First-principles data

- amorphous SiO$_2$ with 4.1 OH/nm², H2O adsorbed on a full inhibitor layer of trimethoxy(propyl)silane (bound by Si(nPr)(OMe)3 + H* → SiC5H13O2* + CH4O; 2.8 per nm²), supercell area of 1.45 nm²: r²SCAN+rVV10 (remark: this method missed its lab check on layers' densities and losses; one patch of a glass that a learned potential made; the slab has a lower form) adsorption energy of the intact molecule, negative when bound -0.46 eV
- clean tungsten (110) surface, tetraisopropoxohafnium adsorbed on a full inhibitor layer of acetic acid (bound by AcOH → C2H3O2* + ½ H2; 7.4 per nm²), supercell area of 1.48 nm²: rev-vdW-DF2//r²SCAN+rVV10 (remark: not checked against measurements) adsorption energy of the intact molecule, negative when bound -0.75 eV
- amorphous Al$_2$O$_3$ with 7.2 OH/nm², tetrakis(dimethylamido)hafnium adsorbed on a full inhibitor layer of butylphosphonic acid (bound by BuPO3H2 + OH* → PC4H10O3* + H2O; 5.4 per nm²), less one molecule per cell,, supercell area of 1.11 nm²: HSE06-D3(BJ)//r²SCAN+rVV10 (remark: not checked against measurements; one patch of a glass that a learned potential made; the reference layer relaxed to a lower form; the slab has a lower form) adsorption energy of the intact molecule, negative when bound -0.88 eV
- a-Si$_3$N$_4$ with an areal density of 4.3 per nm² for NH$_2$ and 4.3 per nm² for NH, (1,3-cyclohexadiene)(p-cymene)ruthenium adsorbed, supercell area of 1.16 nm²: ωB97M-V//r²SCAN+rVV10 (remark: not checked against measurements; one patch of a glass that a learned potential made; the slab has a lower form) adsorption energy of the intact molecule, negative when bound -1.18 eV
- bare Co(0001), tetrakis(dimethylamido)hafnium adsorbed on a full inhibitor layer of ethanol (bound by EtOH → C2H5O* + ½ H2; 5.4 per nm²), 1.47 nm² cell: rev-vdW-DF2//r²SCAN+rVV10 (remark: not checked against measurements) adsorption energy of the intact molecule, negative when bound -0.58 eV
- clean copper (111) surface, hexanethiol adsorbed, supercell area of 0.88 nm²: RPBE//r²SCAN+rVV10 (remark: not checked against measurements; crowded by its periodic images) adsorption energy of the intact molecule, negative when bound 0.37 eV
- TiN(100) (clean surface), (1-ethyl-1,4-cyclohexadiene)(ethylbenzene)ruthenium adsorbed, supercell area of 1.16 nm²: rev-vdW-DF2//r²SCAN+rVV10 (remark: not checked against measurements; a lower, reacted state exists; crowded by its periodic images) adsorption energy of the intact molecule, negative when bound -1.01 eV
- clean ruthenium (0001) surface, (cyclopentadienyl)tris(dimethylamido)hafnium adsorbed on a full inhibitor layer of aniline (bound by aniline → C6H6N* + ½ H2; 1.9 per nm²), supercell area of 1.57 nm²: optB88-vdW//r²SCAN+rVV10 (remark: not checked against measurements) adsorption energy of the intact molecule, negative when bound -1.23 eV
- amorphous TiO2 with 4.1 OH per nm², butanal adsorbed, 1.46 nm² cell: r²SCAN+rVV10 (remark: not checked against measurements; one patch of a glass that a learned potential made) adsorption energy of the intact molecule, negative when bound -1.23 eV
- amorphous HfO$_2$ with 6.7 OH/nm², HfCl4 adsorbed on a full inhibitor layer of ethanethiol (bound by EtSH + OH* → C2H5S* + H2O; 3.3 per nm²), less one molecule per cell,, supercell area of 1.19 nm²: HSE06-D3(BJ)//r²SCAN+rVV10 (remark: not checked against measurements; includes a rearrangement of the surface; one patch of a glass that a learned potential made) adsorption energy of the intact molecule, negative when bound -2.37 eV